Cs2MgI4 (space group I4/mmm); evGW0@r2SCAN; theoretical band gap: 5.0 eV